Calculated properties

DFT-r2SCAN gives BeZnGeSiAs4 (space group I-4) an electron effective mass of 0.32 m_e.
DFT-r2SCAN predicts that Li2NiO2 (space group R-3m) has a lowest zone-center optical phonon frequency (negative if imaginary) of 222.4 cm-1.
M06-SX gives ordered SnS0.5Se1.5 (space group C2/m) a theoretical direct band gap of 1.482 eV.
DFT-PBEsol gives LaAgPt2Al2 (space group Cccm) a theoretical bandgap of 0.0 eV.